Computed values

## Co2Ni3(110) surface (No. 139), 6.9-Å-thick slab
HSEsol results
remark: doubtful: the run may have ended in a false, metastable or unconverged electronic or spin state
N(E) within ~0.2 eV of EF: 0.151 states/eV per atom
spin polarization around the Fermi energy: 10.90 %
largest on-site spin moment: 2.253 μB

## UTcC2(001) surface (No. 62), 16.4-Å-thick slab
rVV10+SOC results
N(E) within ~0.2 eV of EF: 1.387 states/eV per atom

## RuRh4Al5 (P4/mmm), (110) surface, 6.3 Å film
PBEsol results
N(E) within ~0.2 eV of EF: 0.567 states/eV per atom

## Cu2Al5, (101) film, about 8 Å thick, with Co for the outermost Cu
PBEsol results
remark: doubtful
N(E) within ~0.2 eV of EF: 0.593 states/eV per atom
largest on-site spin moment: 0.940 μB

## CaPtGe(100) surface (No. 44), 4.3-Å-thick slab
r2SCAN+rVV10 results
N(E) within ~0.2 eV of EF: 0.324 states/eV per atom

## Ti4AlSb(110) surface (No. 12), 10.2-Å-thick slab
r²SCAN results
N(E) within ~0.2 eV of EF: 1.159 states/eV per atom

## Fe2Si (P-3m1), (11-20) surface, 7.8 Å film
PBEsol results
N(E) within ~0.2 eV of EF: 0.958 states/eV per atom
spin polarization around the Fermi energy: -4.97 %
largest on-site spin moment: 2.470 μB

## FePt2(110) surface (No. 139), 9.6-Å-thick slab
PBEsol results
N(E) within ~0.2 eV of EF: 0.869 states/eV per atom
spin polarization around the Fermi energy: -31.29 %
largest on-site spin moment: 3.189 μB